Crystal	Symmetry	Case	Theory	Result
Ba2Mg4Sn3Ge	P-4m2	neutral V_Sn center (5-fold site), 30-atom host supercell	SOGGA	D(E) averaged from about 0.4 eV below to about 0.4 eV above EF 0.239 states/eV per atom
Hg2Zn2SeTe3(11-20) surface	P3m1	4.4 Å thick film	DFT (r2SCAN)	VBM depth below vacuum 5.69 eV
Mg4Au6InHg	P2/m	-	GAM	formation energy -0.23 eV per atom
V3Cu2	I4/mmm	-	OFR2	D(E) averaged from about 0.2 eV below to about 0.2 eV above EF 0.734 states/eV per atom
TiZn6(0001) surface	R-3m	13.8 Å thick film	DFT (r2SCAN)	surface energy 1.18 J m⁻²
TaIrO4(100) surface	C2/m	17.8 Å thick film	DFT (LDA)	VBM depth below vacuum 6.51 eV
Co5Ni2Ga	Amm2	neutral Ni_Co center (site 1 of 3), 32-atom host supercell	DFT (r2SCAN)	D(E) averaged from about 0.4 eV below to about 0.4 eV above EF 0.803 states/eV per atom; spin polarization ratio near the Fermi energy -61.07 %; cell spin magnetic moment 38.16 μ_B; largest on-site spin moment 1.980 μ_B
Zr5CN4(010) surface	Immm	4.6 Å thick film	r²SCAN+D3(BJ)-ATM	surface energy 1.88 J m⁻²